## tetragonal Y2RuPt3Si4 in P-4m2
DFT-r2SCAN results
crystal density: 9.614 g cm⁻³
mean nearest-neighbor separation: 2.564 Å
cell length a: 4.121 Å
length of lattice vector c: 9.930 Å
average Ru-site bond length (4 nearest neighbors): 2.428 Å

## CoAg4Ni3 in Pm
DFT-PBEsol results
remark: doubtful
crystal density: 10.14 g cm⁻³
mean nearest-neighbor separation: 2.519 Å
cell length a: 5.530 Å
cell length b: 2.705 Å
length of lattice vector c: 7.296 Å
β (conventional cell): 90.69 degrees

## cubic TaSb in P2_13
DFT-PBEsol results
crystal density: 12.91 g cm⁻³
mean nearest-neighbor separation: 2.750 Å
cell length a: 5.381 Å
average Ta-site bond length (13 nearest neighbors): 3.078 Å

## rhombohedral MgMoN2 in R-3m
DFT-r2SCAN results
crystal density: 6.256 g cm⁻³
mean nearest-neighbor separation: 2.138 Å
cell length a: 2.959 Å
length of lattice vector c: 15.57 Å
average Mo-site bond length (6 nearest neighbors): 2.132 Å